## Sn2SSeTe2 in No. 156
r2SCAN+D3(BJ) results
remark: without LO-TO splitting
highest phonon wavenumber at q = 0 (without LO–TO splitting): 278 cm⁻¹

## Mg<sub>2</sub>HgZn<sub>3</sub>O<sub>6</sub> in P3m1
DFT (r2SCAN) results
remark: without LO-TO splitting
highest phonon wavenumber at q = 0 (without LO–TO splitting): 639 cm⁻¹

## Mg4LaZn in P4/mmm
WC results
remark: without LO-TO splitting
highest phonon wavenumber at q = 0 (without LO–TO splitting): 276 cm⁻¹

## Cu<sub>3</sub>ZnGa<sub>2</sub> in P4/mmm
MACE-MPA-0 (machine-learned potential) results
remark: without LO-TO splitting
highest phonon wavenumber at q = 0 (without LO–TO splitting): 180 cm⁻¹

## AtCl<sub>3</sub> in Cmc2<sub>1</sub>
rev-vdW-DF2 results
remark: without LO-TO splitting
highest phonon wavenumber at q = 0 (without LO–TO splitting): 280 cm⁻¹

## CaMn<sub>2</sub>Si<sub>2</sub>N in I4/mmm
DFT (r2SCAN) results
remark: not the ground state; without LO-TO splitting
highest phonon wavenumber at q = 0 (without LO–TO splitting): 982 cm⁻¹

## CrAg<sub>8</sub> in I4/mmm
DFT (r2SCAN) results
remark: without LO-TO splitting
highest phonon wavenumber at q = 0 (without LO–TO splitting): 176 cm⁻¹

## Ba<sub>3</sub>Sc<sub>2</sub>Cu<sub>2</sub>O<sub>5</sub>S<sub>2</sub> in I4/mmm
MACE-MPA-0 (machine-learned potential) results
remark: without LO-TO splitting
highest phonon wavenumber at q = 0 (without LO–TO splitting): 695 cm⁻¹